Calculated properties

r2SCAN+rVV10 run on unsupported 6-cation-layer (111) slab cleaved from ferroelectric o-Hf0.5Zr0.5O2 (Pca21), polar axis c, Hf and Zr in alternate planes, with 1 × (OH⁻ added on the positive face and H⁺ added on the negative face), doped with 1 Si for Hf per 45 Å² cell, dopants in the outermost cation layer at the polarization's positive face (remark: not checked against measurements) finished: solution energy (taking up α-cristobalite and giving off monoclinic HfO2) = 0.723 eV per Si
PBEsol ΔSCF on r2SCAN+rVV10 geometries run on pristine Ir(111), C atom (bonded to H and 2 C, and to Ir of the surface; C-C 1.44 to 1.48 Å, C-surface Ir 2.16 Å) of intact adsorbed Ir(acac)3, adsorbed at an areal density of 0.63/nm² (remark: its lab check passed, but had no case like this) finished: core-level C 1s binding energy (from the Fermi level, calibrated to one measured line) = 284.32 eV
HISS run on H-decorated O vacancy near the interface of amorphous Al2O3 on amorphous SiO2, 1.2 Å deep in a-Al2O3, measured from interface 2 (remark: one site in one model; the same calculation in HSE06 missed its lab check) finished: transition level above valence band of amorphous Al2O3 (+1/-1) = 4.92 eV
PBEsol on r2SCAN geometries run on interstitial Fe in amorphous HfO2, mean of per-cell minimum-energy sites (remark: not checked against measurements; a learned potential made the glass; charge or spin leaves the guest in some cells) finished: transition level above valence band (+1/0) = 2.83 eV
RPBE//r2SCAN+rVV10 run on fivefold site on the (100) surface of ScF3, reaction Sc(CF3COO)3* → Sc vacancy + Sc(CF3COO)3(g) at a top Sc atom (originally bonded to 5 F), 1.62 nm² supercell (remark: not checked against measurements; a state may be metastable; includes a rearrangement of the surface; the vacancy's form may be peculiar to r2SCAN+rVV10) finished: desorption energy of the etch product = 3.16 eV
rev-vdW-DF2 run on hydrogen transfer from adsorbed SiHBr2 to the Si-terminated (10-11) surface of hexagonal MoSi2 to form adsorbed SiBr2 (remark: this method missed its lab check; the surface itself rearranges; a bond is so stretched that an adsorbate may be little more than its pieces; no saddle, as the path falls straight to the products) finished: energy of the proposed path's top above the adsorbed reactant = 0.13 eV
r2SCAN molecular dynamics run on hydroxylated monoclinic HfO2(-111) (2.3 terminal and 2.3 bridging OH per nm²) with OH replaced by F at 3.1 per nm², recoil ejection of HfF2 from the surface, E_kick = 17.37 eV away from the surface along its normal, on HfF2 as a whole incl. bridging ligands, single run, 5 Hf-O and 1 F-Hf anchoring bonds, Hf 1.85 Å below the topmost atom, 1.31 nm² cell, 0 K, fragment tracked as kicked atoms with attached ligands, dissociated ones removed (remark: may be off, as the trajectory didn't conserve energy well) finished: force pulling the departing fragment back (at 13.3 fs) = 5.48 eV/Å, force pulling the departing fragment back (at 28.3 fs) = 5.82 eV/Å, force pulling the departing fragment back (at 43.3 fs) = 5.40 eV/Å, force pulling the departing fragment back (at 61.3 fs) = 6.79 eV/Å, force pulling the departing fragment back (at 85.3 fs) = 5.46 eV/Å, force pulling the departing fragment back (at 116.8 fs) = 3.82 eV/Å
hybrid DFT (HSE06) run on an O vacancy near the interface of amorphous SiO2 on β-Ga2O3(-201), 1.3 Å into the amorphous SiO2 from interface 2, at a site bonded to 2 Si (remark: one site in one model; a metastable level; this method missed its lab check; includes rebonding) finished: vertical level above valence band of β-Ga2O3 (charge +1 to +2) = 1.24 eV, relaxation energy after the vertical transition (charge +1 to +2) = 2.52 eV, mass-weighted displacement ΔQ between the charge states (+2/+1) = 9.6 amu^½ Å
LAK on r2SCAN geometries run on amorphous 2:3:1 indium-gallium-zinc oxide, Ga atom (bonded to 4 O; 3.66 Å from the defect) at interstitial H (charge -1; as H on metal; nearest metals Ga at 1.5 Å, Ga at 2.5 Å, Ga at 2.7 Å, In at 2.9 Å and In at 3.2 Å) (remark: such values missed their lab check; a learned potential made the glass; usually not the lowest form at this charge) finished: quadrupole coupling C_Q of ⁷¹Ga = -20.2 MHz
hybrid DFT (HSE06) run on wurtzite gallium nitride (space group P63mc), defect pair of Ca on the Ga site and Mn on the Ga site, charge 0, spin 3/2, about Cs symmetry, nucleus: Ga with 4 N at 1.94 to 2.03 Å, 3.15 Å from the atom with the most spin finished: quadrupole coupling eQVzz/h of ⁶⁹Ga = 20.0 MHz, field-gradient asymmetry η = 0.04, net spin on the atom (in its Voronoi cell) = 0.005 electrons, net s spin on the atom (in its PAW sphere) = 0.003 electrons, net p spin on the atom (in its PAW sphere) = 0.003 electrons, net d spin on the atom (in its PAW sphere) = -0.001 electrons
optB88-vdW on rev-vdW-DF2 geometries run on adsorbate-free hexagonal-phase La2O3(0001), ordered monolayer of the amine C8H19N (R-NH2 → RNH2*, R = octyl), grafting density 4.99 molecules/nm², 2 per simulation cell (remark: not checked against measurements) finished: reaction energy per molecule (from the uncoated surface and the gas, negative if favourable) = -1.35 eV
r2SCAN ΔSCF on r2SCAN+rVV10 geometries run on pristine Pt(111), surface Pt atom (bonded to 9 Pt, and to N of the adsorbate; 0.2 Å above the adsorbate-free surface's top heavy atom; one of 2 alike) beside intact adsorbed Hf(NMe2)4, adsorbed at an areal density of 0.94/nm² (remark: its lab check passed, but had no case like this) finished: core-level Pt 4f7/2 binding energy (from the Fermi level, calibrated to one measured line) = 71.60 eV, core-level Pt 4f7/2 binding-energy shift (relative to the substrate's own line) = 0.54 eV, initial-state part of the Pt 4f7/2 shift (relative to the substrate's own line) = 0.28 eV, final-state (screening) part of the Pt 4f7/2 shift (relative to the substrate's own line) = 0.26 eV
r2SCAN+rVV10 run on AlN(10-10) with each surface Al terminated by one F and each surface N by one H, etch step *Al + *NH2 + HBr(g) → *Al-Br + NH3(g) (HBr turning NH2 into NH3; once the site has reacted with 1 HBr), cell area 0.93 nm² (remark: not checked against measurements; a higher saddle may lie on the way; a lower path may exist; includes the relief of any strain from the step before; the reference surface relaxed to a lower form; the saddle covers only a later part of the step; the saddle covers only part of the step) finished: reverse barrier (from the adsorbed products) = 0.09 eV
PBEsol ΔSCF on r2SCAN geometries run on HfZrO4 (space group Pc), C on O's site next to Ti on Hf's site, polar orthorhombic phase, Hf and Zr in alternate (001) planes, charge -2, on the O site with 2 Hf at 2.12 to 2.24 Å and 2 Zr at 2.15 to 2.26 Å, atom: Ti with 1 C at 1.88 Å and 6 O at 2.03 to 2.40 Å, part of the defect (remark: such values missed their lab check, which had only other elements) finished: core-level Ti 2p binding-energy shift (relative to Ti on Hf's site at charge 0) = -2.05 eV
DFT (r2SCAN) run on amorphous In-Ga oxide (In:Ga = 2:1), In atom (bonded to 5 O; 3.83 Å from the defect) at interstitial H (charge -1; as a hydroxyl; nearest metals In at 2.1 Å, In at 2.4 Å, In at 2.4 Å, In at 2.7 Å and In at 2.8 Å) (remark: such values missed their lab check, which had only other elements; a learned potential made the glass; the structure isn't a minimum in HSE06; it may ionize in a larger cell; metals trap two of the electrons, and in HSE06 such forms are almost never as stable as charge +1; the sign means little, as η is near 1) finished: quadrupole coupling C_Q of ¹¹⁵In = 166 MHz, field-gradient asymmetry η = 0.90
RPBE//rev-vdW-DF2 run on the reaction Ni(PF3)4(g) + 2 SiHCl3(g) + 2 H2(g) → NiSi2(s) + 4 PF3(g) + 6 HCl(g) (remark: this method missed its lab check, putting depositions too far uphill) finished: reaction free energy with each gas at 1 bar (300 °C) = 0.13 eV, reaction free energy with each gas at 1 bar (400 °C) = -0.61 eV
hybrid DFT (HSE06) run on tetragonal strontium titanate, W on the Ti site, charge +1, spin 1/2, about C1 symmetry, nucleus: Ti with 6 O at 1.89 to 2.00 Å, 3.92 Å from the atom with the most spin (remark: hardly checked against measurements for such a metal; much of the isotropic part may be the PAW potential's error; some of the distortion may be the host's own; the orbital term is left out, and may be large) finished: isotropic ⁴⁷Ti hyperfine coupling a = 3.98 MHz
DFT (PBEsol) run on perovskite-type NaTaO3, (110) film, 0% epitaxial strain, P-1 structure, pseudocubic cell with a ≤ b (remark: the same calculation in PBEsol on the r2SCAN+rVV10 structure missed its lab check) finished: optical permittivity along a = 5.26, optical permittivity along b = 5.27, optical permittivity along c = 5.26
optB88-vdW on rev-vdW-DF2 geometries run on pristine Ta(110), ordered monolayer of the thiol C7H8S (R-SH → RS* + ½ H2, R = benzyl), grafting density 3.72 molecules/nm², 2 per simulation cell (remark: not checked against measurements; a ring has leant over, and binds through its carbons) finished: reaction energy per molecule (from the uncoated surface and the gas, negative if favourable) = -3.38 eV
rev-vdW-DF2 run on Ru(C6H6)(chd) adsorbed on Al-terminated RuAl(100) precovered with 16.1 H per nm², 1.61 nm² cell, chd: 1,3-cyclohexadiene (remark: this method missed its lab check on clean surfaces) finished: adsorption energy (negative if bound) = -1.73 eV
DFT (PBEsol) run on Ta substituting for Al at the Σ5 (310)[001] symmetric tilt grain boundary in L1_2-Al3Sc, Γ = 1/1.06 atoms/nm² (remark: not checked against measurements) finished: Rice-Wang change in the work of separation per solute atom (negative if embrittling) (solute left where the cleavage finds it) = 1.02 eV
LAK on r2SCAN geometries run on amorphous In-Ga oxide (In:Ga = 1:2), Ga atom (bonded to 5 O; 3.67 Å from the defect) at interstitial H (charge -1; as a hydroxyl; nearest metals Ga at 2.3 Å, In at 2.5 Å, In at 2.5 Å, In at 2.8 Å and Ga at 3.1 Å) (remark: such values missed their lab check; a learned potential made the glass; metals trap two of the electrons, and in HSE06 such forms are almost never as stable as charge +1; includes a lasting rearrangement of the glass) finished: quadrupole coupling C_Q of ⁷¹Ga = 10.9 MHz
HSE06 on r2SCAN geometries run on 2×1 reconstructed Si0.5Ge0.5(100) surface, each dimer atom bearing one H, with O added at a density of 3.3 per square nanometre, recoil ejection of O from the surface, outward normal impulse on the oxygen atom, bound to the surface via 2 silicon neighbors and recessed 1.36 Å from the highest atom, 1.22 nm² simulation cell at 0 K (remark: not checked against measurements) finished: frozen-atom removal energy (to take neutral O far away with every atom frozen) = 8.40 eV
rev-vdW-DF2 run on Cp2MoH2(ads) → CpMoH2(ads) + Cp(ads) on Mo(110) with 6.8 O/nm² preadsorbed, supercell area of 1.75 nm² finished: magnitude of the transition state's imaginary frequency (rigid slab) = 103 cm-1, zero-point correction to the forward barrier = 0.00 eV